When ZnIn4P4S (R3m) is calculated with HISS, the calculated electronic band gap at the HISS level is 1.73 eV and the calculated HISS minimum direct gap minus fundamental gap is 0.00 eV. We ran HISS on Al2SnSe (I-42d) and found that its calculated electronic band gap at the HISS level is 1.87 eV and its calculated HISS minimum direct gap minus fundamental gap is 0.09 eV. We ran HISS on argyrodite Cu<sub>7</sub>PS<sub>6</sub> (P2<sub>1</sub>3, #198) and found that its calculated electronic band gap at the HISS level is 2.34 eV and its calculated HISS minimum direct gap minus fundamental gap is 0.00 eV. We ran HISS on magnesium cyanamide (R-3m, #166) and found that its calculated electronic band gap at the HISS level is 5.73 eV and its calculated HISS minimum direct gap minus fundamental gap is 0.75 eV.